Calculated properties

- monoclinic HfO2 [P21/c], N on O's site next to Y on Hf's site, charge +3, spin 1/2, on the O site with 3 Hf at a mean 2.08 Å, about C1 symmetry, nucleus: N with 2 O at 1.34 to 1.36 Å, 2 Hf at 2.47 to 2.58 Å and 1 Y at 2.95 Å, part of the defect and with the most spin: HSE06 hybrid DFT Np↑ − Np↓ in the atom's PAW sphere 0.486 electrons
- wurtzite AlN [P6₃mc], O incorporated on the N sublattice next to Y incorporated on the Al sublattice, charge 0, spin 1/2, about C1 symmetry, nucleus: O with 3 Al at 1.83 to 2.01 Å and 1 Y at 2.22 Å, part of the defect, 2.01 Å from the atom with the most spin: HSE06 hybrid DFT (remark: this charge is never the stable one) Np↑ − Np↓ in the atom's PAW sphere 0.034 electrons